{"compound": "BiSbTe3", "space_group": "No. 10", "system": "point defect F_i, ordered alloy", "method": "HSE", "distance from the F atom to its nearest neighbour, Sb (charge +1) [Å]": 2.09, "distance from the F atom to its nearest neighbour, Bi (charge -1) [Å]": 2.47}